First-principles data

DFT-r2SCAN gives the scandium zirconium oxide Sc2Zr8O19 (P-4m2) a largest thickness-shear coupling k² of 3.0 %, a maximum e31,f of 1.25 C m⁻² and a highest figure of merit for piezoelectric energy harvesting of 3.3 GPa.

DFT-r2SCAN predicts that β-CaB4O7 has a largest thickness-shear coupling k² of 4.5 %, a maximum e31,f of 1.00 C m⁻² and a highest figure of merit for piezoelectric energy harvesting of 10.6 GPa.

r2SCAN+rVV10 and r2SCAN gives the magnesium gallium telluride MgGa2Te4 (I-42m) a largest thickness-shear coupling k² of 0.6 %, a maximum e31,f of 0.14 C m⁻² and a highest figure of merit for piezoelectric energy harvesting of 0.23 GPa.

DFT-r2SCAN gives Cu3VSeS3 (R3m) a largest thickness-shear coupling k² of 0.9 %, a maximum e31,f of 0.15 C m⁻² and a highest figure of merit for piezoelectric energy harvesting of 0.36 GPa.